Calculated properties

1. CO adsorbed on F-terminated Si(111), with one F on each top Si atom, molecularly adsorbed at 0.87 per nm²: r2SCAN+rVV10 (remark: not checked against measurements; an idealized termination) E_ad (negative values indicate attraction to the surface) -0.09 eV
2. single O atom inserted into amorphous W2N, single cell, lowest-energy site, W neighbors at 2.03, 2.03, 2.10 and 2.35 Å: r2SCAN (remark: a most stable site has a host atom moved to another place, and a lower one may have been missed; a learned potential made the glass) Bader charge on O -1.19 e, O partial volume (approx.) 4.4 Å³, maximum host-atom displacement (N atom) 2.79 Å
3. bilayer of H-MoSeTe (Se-Mo-Te from the bottom) in AbA CaC stacking, stacking sequence read from the bottom up, capital letters denote anions: rev-vdW-DF2 (remark: not checked against measurements; sensitive to the choice of valence shells) energy difference ΔE with respect to the AbA BcB stacking order 9.30 meV per unit cell, interlayer separation measured between the facing planes of atoms 3.313 Å
4. Ag(111) (clean surface), ordered monolayer of the carboxylic acid C12H25NO2 (R-COOH → RCOO* + ½ H2, R = 11-aminoundecyl): r2SCAN+rVV10 on rev-vdW-DF2 geometries (remark: not checked against measurements; a small difference, which magnifies errors) reaction energy per additional molecule as coverage goes from 3.97 to 4.63 nm⁻² (negative if favourable) -1.0 eV, reaction energy per additional molecule as coverage goes from 4.63 to 5.56 nm⁻² (negative if favourable) -2.2 eV
5. ordered AlSb0.5As0.5 in P-4m2, P_{As} center, ordered phase of the alloy: r2SCAN+rVV10 with HSE06 band edges single stable charge state of the dopant 0.00 e
6. CaF2 in Fm-3m, B migration by the interstitial mechanism, path: the lowest for long-range travel, charge -1: PBEsol (remark: not checked against measurements) diffusion energy barrier 1.13 eV
7. reaction Ti(C6H6)* → Ti(cyclo[CCHCHCHCHCH])* + H* on Si/Ti-terminated Ti5Si3(0001): optB88-vdW//rev-vdW-DF2 (remark: the same calculation in rev-vdW-DF2 missed its lab check; the program warned about an electronic state) barrier height from the adsorbed reactant to the transition state 0.79 eV
8. baddeleyite-type hafnium oxide, Mg_{Hf}–Ti_{Hf} center, charge 0, atom: Ti with 6 O at 1.92 to 2.30 Å, part of the defect: r2SCAN ΔSCF (remark: such values missed their lab check, which had only other elements) Ti 2p core-level shift with respect to Ti_Hf in the 0 charge state -0.20 eV, initial-state component of the Ti 2p XPS chemical shift, referenced to titanium substituting for hafnium in the 0 charge state -0.26 eV, core-hole screening contribution to the Ti 2p binding-energy shift with respect to substitutional Ti_Hf with charge 0 0.06 eV
9. hydroxylated wurtzite ZnO(0001) (5.6 bridging OH nm⁻²), reaction O-InMe(dmp)* + H2O → O-In(OH)(dmp)* + CH4 (co-reactant's ligand exchange; following O-H* + InMe2(dmp) → O-InMe(dmp)* + CH4; the grafted In is bonded to one O and one OH of the surface; dmp = 3-dimethylaminopropyl), cell cross-section 1.08 nm² parallel to the surface: r2SCAN+rVV10 (remark: other bonds change too; the polar slab has an unscreened field; the reference surface relaxed to a lower form) zero-point vibrational energy (ZPVE) correction to the barrier height, measured from the adsorbed state -0.09 eV, ZPE correction to the transition state energy, referenced to the separated reactants 0.04 eV, zero-point correction to ΔE_rxn, from the separated reactants to the separated products 0.05 eV
10. carbon in Fd-3m, Si_{C}–C_{i} center, charge +1, spin 1/2, about Cs symmetry, nucleus: C with 4 C at 1.48 to 1.58 Å, 2.18 Å from the atom with the most spin, mean of 2 alike: r2SCAN on HSE06 geometries (remark: in a test radical the isotropic part was over 25% off the all-electron value) ¹³C Fermi contact term a 28.8 MHz, ¹³C anisotropic hyperfine parameter b (A∥ = a + 2b) 2.55 MHz
11. the reaction IrCp(CO)2* → Ir(cyclo[CCHCHCHCH])(CO)2* + H* on Ir(111) precovered with 5.0 O per nm², 1.61 nm² cell: harmonic transition-state theory on optB88-vdW//rev-vdW-DF2 (remark: the same calculation in rev-vdW-DF2 missed its lab check on clean surfaces' barriers; an adsorbate's ring lies on the surface, and has nearly left its metal; may be too fast, as any rise to the separated fragments isn't counted) lg(k_fwd/s⁻¹) at 200 °C 7.2, lg(k_fwd/s⁻¹) at 300 °C 8.3, lg(k_fwd/s⁻¹) at 400 °C 9.1
12. B-Nb2O5 in C2/c, interstitial W, with the pure elements as reservoirs: HSE06 (remark: a lower state may be missing; an unsure finite-size correction; the guest may have taken a host atom's site; a hybrid suits this metal reservoir poorly; not checked against measurements) midgap formation energy -5.14 eV, defect charge state q (E_F at midgap) 6 e, formation energy at the VBM for charge state +6 -17.39 eV